Simulation summary

| crystal | space group | case | theory | remark | result |
|---|---|---|---|---|---|
| Co₅TaTi₆ | Immm | neutral Ti vacancy defect (VTi) (next to 7 Co, 1 Ta and 6 Ti), 24-atom cell, μi = μi(pure element) | SOGGA | doubtful: it includes the strain energy of another functional's geometry | energy of formation 3.04 eV |
| NaNiO6I | P312 | (11-20) surface, 9.9 Å film | PBEsol+DMFT | - | computed E_gap 0.39 eV |
| Cd₂Se₃TeZn₂ | Pm | - | DFT-HSE06 | - | computed largest eigenvalue gap in the neighborhood of the Fermi level 1.321 eV; computed HOMO-LUMO gap 1.321 eV |
| Au₂RhY | I4/mmm | - | PET-OMat-S (machine-learned potential) | - | volume per atom 18.5 Å^3/atom |
| F₆RaSn | R3̄ | neutral Li interstitial (Liᵢ), 24-atom host supercell | rev-vdW-DF2 | - | total magnetic moment per cell 1.002 Bohr magnetons; highest spin moment of any atom 0.417 Bohr magnetons |
| InPd₃Sn₄Sr₂ | P4̄m2 | neutral Pd vacancy defect (VPd) (8-fold site), 30-atom host supercell | optB88-vdW | - | D(E) averaged from about 0.4 eV below to about 0.4 eV above EF 0.444 states/eV per atom |
| HfSbTe | C2/m | - | DFT-PBEsol | - | D(E) averaged from about 0.4 eV below to about 0.4 eV above EF 0.200 states/eV per atom |
| P2S5 | C2/c | - | r2SCAN+D3(BJ) | - | computed largest eigenvalue gap in the neighborhood of the Fermi level 1.839 eV; computed HOMO-LUMO gap 1.839 eV |
| Nb₃Te₅ | P1 | - | DFT-HSE06 | - | computed HOMO-LUMO gap 0.000 eV |
| MoS₄Te₂W₂ | Cm | - | CAM-B3LYP | - | computed E_gap 4.19 eV |
| AuCa₈Pt₅ | I4̄ | neutral Ca vacancy defect (VCa) (site 1 of 2), 28-atom host supercell | DFT-HSE06 | - | D(E) averaged from about 0.4 eV below to about 0.4 eV above EF 0.302 states/eV per atom |
| HfIrGa5 | P4/mmm | Ge substituting for Ga (12-fold site), 20% Ge | LAK | - | D(E) averaged from about 0.4 eV below to about 0.4 eV above EF 0.327 states/eV per atom |
| CaCu₂Ge₂Y | P3̄m1 | (112̄0) face, t_film = 8.4 Å | WC | - | D(E) averaged from about 0.2 eV below to about 0.2 eV above EF 0.544 states/eV per atom |
| Br₂Cl₄PtTl₂ | I4/mmm | - | PET-MAD-S 1.6 (machine-learned potential) | - | volume per atom 27.8 Å^3/atom |
| Ag2SeO4 | Fddd | (001) surface, 9.4 Å film | DFT-HSE06 | - | IP 7.49 eV |
| Ti4CoNi3 | Amm2 | - | DFT-r2SCAN | - | volume per atom 13.3 Å^3/atom |
| Cu₃Pt₂ | Pm | neutral Pt-on-Cu antisite defect (PtCu) (site 1 of 6), 30-atom host supercell | DFT-r2SCAN | - | avg. 1NN radial relaxation around the defect (+ outward, − inward) 0.036 Å; maximum atomic displacement in the host lattice 0.075 Å |
| MoNb₂W | P4/mmm | - | DFT-PBEsol | - | elastic stiffness coefficient c13 157.4 GPa; elastic stiffness coefficient c33 408.1 GPa; elastic stiffness coefficient c44 67.05 GPa; Poisson's ratio (Hill) 0.340; polycrystalline P-wave velocity 5.496 km s⁻¹; shear sound speed (polycrystalline) 2.707 km s⁻¹ |
| CuIn₄Pd₂ | R3̄m | (101̄1) face, t_film = 10.9 Å | DFT-r2SCAN | - | E_surf 0.75 J m⁻² |
| Hf2GeSb | P63/mmc | - | DFT-HSE06 | - | D(E) averaged from about 0.4 eV below to about 0.4 eV above EF 0.384 states/eV per atom |
| Ca₂In₃Pd₂ | - | (110)-oriented slab, film thickness ~8 Å, plane indexed on the ordered lattice | DFT (LDA) | - | D(E) averaged from about 0.2 eV below to about 0.2 eV above EF 0.515 states/eV per atom |
| CuNi₂O₆Te | R3 | Al dopant on a Cu site (AlCu), substituted fraction x = 1/4 | DFT-r2SCAN | doubtful: the cells may differ in a second way, such as a distortion that only some of them made, so their differences needn't come from the stated change | D(E) averaged from about 0.4 eV below to about 0.4 eV above EF 0.142 states/eV per atom |
| BiInSn | - | (100)-oriented slab, ca. 9 Å thick | DFT-r2SCAN | doubtful | D(E) averaged from about 0.2 eV below to about 0.2 eV above EF 0.473 states/eV per atom |
| SrBi2O4 | C2/m | Cd substituting for Bi (site 1 of 2), 1 in 8 | DD-RSH-CAM | doubtful | computed largest eigenvalue gap in the neighborhood of the Fermi level 3.180 eV |
| BaPtSr | P3m1 | neutral Ba vacancy defect (VBa), 27-atom host supercell | DFT-r2SCAN | - | D(E) averaged from about 0.4 eV below to about 0.4 eV above EF 0.492 states/eV per atom |
| Au₁₀BiZn₂ | P1̄ | - | rev-vdW-DF2 | - | D(E) averaged from about 0.4 eV below to about 0.4 eV above EF 0.345 states/eV per atom |
| La₃PSe₂ | C2/m | - | DFT-PBEsol | - | ΔHf -1.93 eV/atom |
| CsRbCd2Sb2 | P4mm | Na substituting for Cd, 1 in 8 | vdW-DF2 | - | D(E) averaged from about 0.4 eV below to about 0.4 eV above EF 0.329 states/eV per atom |
| HfVSe4 | P21/m | sheet, 2 layers | HSE06+D3(BJ) | - | computed E_gap 0.00 eV |
| Sn5Ge6Si5 | P1 | Al substituting for Ge (site 5 of 6), 1 in 12 | DFT-r2SCAN | - | ΔE_sub 0.02 eV |
| BiCu₂LaO₂Se₂ | P4mm | S dopant on a Se site (SSe) (site 2 of 2), substituted fraction x = 1/8 | B3LYP | - | computed largest eigenvalue gap in the neighborhood of the Fermi level 1.214 eV; computed HOMO-LUMO gap 1.214 eV |
| KCrO2 | P63/mmc | (11-20) surface, 4.6 Å film | r2SCAN+rVV10 | not the ground state | highest spin moment of any atom 2.620 Bohr magnetons |